Computed values

formula; space group; system; functional; remark; total spin moment per cell [μ_B]; largest atomic spin magnetic moment [μ_B]
Ge3Si3N8; P-6; Si(N)^× center (next to 3 Si), simulation box of 28 atoms; r2SCAN; doubtful; 0.499; 0.140
SrPbTi2O6; P4mm; Bi(Ti) center (site 2 of 2), 25% Bi-doped; PBE; doubtful: the moment doesn't fit the electron count, so bands are partly filled on this k-mesh; 0.655; 0.126
TiSnS3Se; P3m1; Br substituting for Se, 1 in 4; r2SCAN; doubtful: the moment doesn't fit the electron count, so bands are partly filled on this k-mesh; 0.863; 0.261
HfZrO4; P-4m2; N(O) center (10-fold site), 6.25% N-doped; PBE; -; 1; 0.505
La5YO9; Cm; neutral Li interstitial, 30-atom cell; r2SCAN; -; 1; 0.035
HfPN3; Amm2; Ge substituting for P, 1 in 6; PBEsol; doubtful; 0.387; 0.022
GeSi3O8; C2; N substituting for O (site 2 of 4), 12.5% N; PBE; -; 1; 0.562
α-Si3N4; P31c; O(N) center (site 4 of 4), 1 out of 16; PBEsol; doubtful; 0.249; 0.009